| formula | space group | case | functional | remark | result |
|---|---|---|---|---|---|
| monoclinic Pt2Pd3 | No. 12 | - | PBE | - | N(E) within ~0.2 eV of E_F 2.006 states/eV per atom |
| monoclinic TaNbS4 | No. 8 | - | PBE | - | N(E) within ~0.2 eV of E_F 0.745 states/eV per atom |
| B2 NiAl | No. 221 | (110) surface plane, thickness t = 8.2 Å | PBEsol | - | N(E) within ~0.2 eV of E_F 0.510 states/eV per atom |
| TiPtSi2 | Pmn21 | (100) surface, 4.0 Å film | r²SCAN | - | N(E) within ~0.2 eV of E_F 0.507 states/eV per atom |
| CdO | Fm-3m | (001) surface, 14.1 Å film | WC | - | N(E) within ~0.2 eV of E_F 0.203 states/eV per atom |
| Pd2GeSi | Pmn21 | (100) surface, 3.5 Å film | PBE | - | N(E) within ~0.2 eV of E_F 0.278 states/eV per atom |
| orthorhombic PdNiSn2 | No. 31 | - | PBEsol | - | N(E) within ~0.2 eV of E_F 0.265 states/eV per atom |
| orthorhombic HfVSi4 | No. 38 | (010) surface plane, thickness t = 5.4 Å | r²SCAN | - | N(E) within ~0.2 eV of E_F 0.638 states/eV per atom |
| orthorhombic CrB | - | (001) surface plane, thickness t = 4.3 Å | rev-vdW-DF2 | - | N(E) within ~0.2 eV of E_F 0.762 states/eV per atom; spin polarization around the Fermi energy 14.90 %; largest atomic spin magnetic moment 1.041 μB |
| Hf2Pd | - | (100) film, ca. 8 Å thick, outermost palladium exchanged for silver | r2SCAN+D3(BJ) | - | N(E) within ~0.2 eV of E_F 0.911 states/eV per atom |
| tetragonal RuNiSi2 | No. 123 | - | PBE | - | N(E) within ~0.2 eV of E_F 0.341 states/eV per atom; mean Fermi velocity ⟨v_F⟩ 4.767 10⁵ m/s |
| bcc In | - | (111) surface plane, thickness t = 5.5 Å | r2SCAN+rVV10 | doubtful | N(E) within ~0.2 eV of E_F 0.519 states/eV per atom |
| cubic Li2PdGa | No. 216 | - | LDA | - | N(E) within ~0.2 eV of E_F 0.359 states/eV per atom; mean Fermi velocity ⟨v_F⟩ 8.564 10⁵ m/s |
| cubic VPtSi | No. 216 | (110) surface plane, thickness t = 10.2 Å | PBEsol | doubtful | N(E) within ~0.2 eV of E_F 0.785 states/eV per atom; spin polarization around the Fermi energy 6.41 %; largest atomic spin magnetic moment 1.554 μB |
| trigonal InGa2As2Bi | No. 156 | - | PBE+D3(BJ) | - | N(E) within ~0.2 eV of E_F 0.195 states/eV per atom |
| TiSi | Cmmm | (100) surface, 7.2 Å film | PBEsol | doubtful | N(E) within ~0.2 eV of E_F 0.690 states/eV per atom |
| orthorhombic HfTi2V2N5 | No. 71 | (001) surface plane, thickness t = 7.5 Å | PBE | - | N(E) within ~0.2 eV of E_F 0.647 states/eV per atom |
| rutile-type IrO2 | - | (110) surface plane, thickness t = 6.4 Å | r²SCAN | - | N(E) within ~0.2 eV of E_F 0.572 states/eV per atom |
| NiSi | - | (001) film, about 8 Å thick, with Pt for the outermost Ni | r2SCAN+SOC | - | N(E) within ~0.2 eV of E_F 0.339 states/eV per atom |
| Pt2NiTe3 | - | (100) film, thickness ≈ 8 Å, indices referred to the ordered cell, S substituted for the outermost Te | PBE | doubtful | N(E) within ~0.2 eV of E_F 0.368 states/eV per atom |
| CuAl3 | R-3m | (11-20) surface, 7.1 Å film | PBE | - | N(E) within ~0.2 eV of E_F 0.293 states/eV per atom |
| rock-salt NbC | Fm-3m | (110) surface, 7.9 Å film | PBE | - | N(E) within ~0.2 eV of E_F 0.513 states/eV per atom |
| cubic CoCuAl | No. 216 | (110) surface plane, thickness t = 5.8 Å | PBEsol | - | N(E) within ~0.2 eV of E_F 0.918 states/eV per atom; spin polarization around the Fermi energy -53.75 %; largest atomic spin magnetic moment 1.290 μB |
| NaTl | Fd-3m | (001) surface, 15.0 Å film | PBE | doubtful | N(E) within ~0.2 eV of E_F 0.464 states/eV per atom |
| trigonal GeSe2 | No. 164 | - | LDA | - | N(E) within ~0.2 eV of E_F 0.336 states/eV per atom; mean Fermi velocity ⟨v_F⟩ 3.509 10⁵ m/s |
| orthorhombic Fe2Ni | No. 67 | (110) surface plane, thickness t = 5.8 Å | r²SCAN | - | N(E) within ~0.2 eV of E_F 0.771 states/eV per atom; spin polarization around the Fermi energy -63.96 %; largest atomic spin magnetic moment 3.040 μB |
| monoclinic GaAl2 | No. 12 | (100) surface plane, thickness t = 14.0 Å | PBEsol | doubtful | N(E) within ~0.2 eV of E_F 0.367 states/eV per atom |
| WGeSi | - | (100) film, about 8 Å thick, with C for the outermost Ge | LDA | - | N(E) within ~0.2 eV of E_F 0.467 states/eV per atom |
| rhombohedral CeLaTeI2 | No. 160 | sheet, 1 ML | PBE+D3(BJ) | - | N(E) within ~0.2 eV of E_F 1.446 states/eV per atom; spin polarization around the Fermi energy 68.27 %; largest atomic spin magnetic moment 1.066 μB |
| orthorhombic WMoGe2Si2 | No. 65 | (010) surface plane, thickness t = 12.1 Å | PBE | - | N(E) within ~0.2 eV of E_F 0.431 states/eV per atom |
| orthorhombic Cu2NiSn | No. 59 | (100) surface plane, thickness t = 4.3 Å | PW91 | - | N(E) within ~0.2 eV of E_F 0.671 states/eV per atom |
| CoCuSi2 | - | (010) film, thickness ≈ 11 Å, indices referred to the ordered cell, Ag substituted for the outermost Cu | rev-vdW-DF2 | - | N(E) within ~0.2 eV of E_F 0.457 states/eV per atom |